Simulation summary

Substitutional K on the Ga site (K$_{\mathrm{Ga}}$) in wurtzite GaN (charge -2) was studied in r2SCAN (remark: such values missed their lab check), where its initial-state ΔE$_{B}$(N 1s) w.r.t. perfect crystal (avg. of 3 atoms at r = 2.4 Å from defect center, lower-valued of 2 site types at this r) equals -2.19 eV, its initial-state N 1s core-level binding energy shift relative to the pristine crystal for an atom 2.4 Å from the defect center (higher value of 2 inequivalent site types at that distance) equals -2.05 eV and its defect-induced change in the 1s binding energy of one nitrogen atom 3.2 Å from the center of the defect (initial-state model, relative to the perfect crystal) equals -0.55 eV. A defect pair of antisite B on the N sublattice and substitutional C on the N site (B$_{\mathrm{N}}$–C$_{\mathrm{N}}$) in hexagonal BN (at the measured lattice, charge +3) was studied in r2SCAN (remark: such values missed their lab check), where its defect-induced change in the 1s binding energy of one nitrogen atom 3.9 Å from the center of the defect (initial-state model, relative to the perfect crystal) equals 2.12 eV. A defect pair of substitutional Zr on the Al site and a N interstitial (Zr$_{\mathrm{Al}}$–N$_{\mathrm{i}}$) in 2H-AlN (charge 0) was studied in r2SCAN (remark: such values missed their lab check), where its defect-induced change in the 1s binding energy of one nitrogen atom 1.0 Å from the center of the defect (initial-state model, relative to the perfect crystal) equals 0.27 eV, its defect-induced change in the 1s binding energy of one nitrogen atom 1.5 Å from the center of the defect (initial-state model, relative to the perfect crystal) equals 0.26 eV, its defect-induced change in the 1s binding energy of one nitrogen atom 2.3 Å from the center of the defect (initial-state model, relative to the perfect crystal) equals -0.17 eV, its defect-induced change in the 1s binding energy of one nitrogen atom 2.4 Å from the center of the defect (initial-state model, relative to the perfect crystal) equals 0.11 eV, its defect-induced change in the 1s binding energy of one nitrogen atom 2.8 Å from the center of the defect (initial-state model, relative to the perfect crystal) equals -0.17 eV and its initial-state N 1s core-level binding-energy shift relative to the perfect crystal (single atom 3.1 Å from the defect center, lower value of the 2 inequivalent sites at that distance) equals -0.38 eV.